DFT results

triclinic PdTl2As4Se6S2 (P-1), temperature: 300 by Boltzmann equation in r2SCAN+rVV10 → mean phonon thermal conductivity κ_ph at 300 K calculated using r2SCAN with van der Waals corrections 0.45 W m-1 K-1, smallest eigenvalue of the κ_L tensor at 300 K (r2SCAN-BTE) 0.28 W m-1 K-1, max-to-min anisotropy ratio of the phonon thermal conductivity at 300 K from r²SCAN BTE calculations 2.31, average frequency-normalised phonon linewidth at 300 K (Boltzmann transport, r2SCAN) 4.15 %, ratio of coherence conductivity κ_c to total lattice thermal conductivity κ_L at 300 K (BTE with the r2SCAN functional) 25.71 %